First-principles data

Q: What does r²SCAN+rVV10 give for the reaction MoCl5 → MoCl4* + Cl* at a full inhibitor layer of phenol (bound by phenol → C6H5O* + ½ H2; 2.6 per nm²) on clean molybdenum (110) surface (cell footprint 1.54 nm²)?
A: The Bader charge of the reacting Cl atom at the transition state is -0.66 e.